First-principles data

Compound, Case, Theory, Remark, Enthalpy of mixing from the two-dimensional end members TiSnS2Se2 and TiSnS2Te2 of the same structure type [meV atom⁻¹]
Ti2Sn2S4TeSe3, sheet, PW91, doubtful: it includes the strain energy of another functional's geometry, 2.818
Ti2Sn2S4Te3Se, sheet, MACE-MPA-0 (machine-learned potential), -, -0.794